Mg2ZnS2Se (I4mm) | DFT-PBEsol | lowest optical phonon frequency at Γ (imaginary shown as negative): -67.84 cm-1 | absorption edge at α = 10 μm⁻¹: 3.101 eV | optical reflectance for 589 nm light: 26.05 % | index of refraction n for 589 nm light: 3.077 | 589 nm extinction coefficient: 0.146 | index of refraction n for 193 nm light: 2.390
C28H18P6 (P-1) | rVV10 (remark: doubtful: it relaxed to a cell whose proportions differ from the given one's by over 8%) | lowest optical phonon frequency at Γ (imaginary shown as negative): 36.44 cm-1
GeSiO4 (F-43m) | SevenNet-l3i5 (machine-learned potential) | lowest optical phonon frequency at Γ (imaginary shown as negative): -123.2 cm-1
CdSnSeTe, 2D sheet, in-plane εxx = εyy = -1% | DFT (LDA) | lowest optical phonon frequency at Γ (imaginary shown as negative): 14.79 cm-1
HfCr4Zn3 (P4/mmm) | DFT-PBEsol (remark: not the ground state) | lowest optical phonon frequency at Γ (imaginary shown as negative): 79.79 cm-1
Ba2IrHgN (P4/mmm) | hybrid DFT (HSE06) | lowest optical phonon frequency at Γ (imaginary shown as negative): 26.29 cm-1
Ce2MnIr4As3 (P-4m2) | DFT-PBEsol (remark: not the ground state) | lowest optical phonon frequency at Γ (imaginary shown as negative): 61.17 cm-1
C8H12N4 (P-1) | rVV10 | lowest optical phonon frequency at Γ (imaginary shown as negative): 70.02 cm-1
IrAu7 (Fm-3m) | MACE-MPA-0 (machine-learned potential) | lowest optical phonon frequency at Γ (imaginary shown as negative): 54.45 cm-1
FePdAl2 (P4/mmm), on the lattice of FeNiAl2 | HSE12s | lowest optical phonon frequency at Γ (imaginary shown as negative): 185.4 cm-1
TlSnBi (R3m) | PET-OMat-S (machine-learned potential) | lowest optical phonon frequency at Γ (imaginary shown as negative): 29.59 cm-1
ordered Si0.5Ge0.5 (P-3m1) | GFN1-xTB (tight binding) | lowest optical phonon frequency at Γ (imaginary shown as negative): 51.16 cm-1
C3H3BrN2O3 (P21/m) | MACE-MPA-0+D3(BJ) (machine-learned potential) | lowest optical phonon frequency at Γ (imaginary shown as negative): -32.93 cm-1
PbH3F (Pnma) | rVV10 | lowest optical phonon frequency at Γ (imaginary shown as negative): 21.35 cm-1
Pd2CuSn (P4/mmm), lattice parameters set to Pd2AgSn values | DFT (r2SCAN) | lowest optical phonon frequency at Γ (imaginary shown as negative): 48.97 cm-1
ZrAgGa (P-62m) | PET-MAD-S 1.6 (machine-learned potential) | lowest optical phonon frequency at Γ (imaginary shown as negative): 63.49 cm-1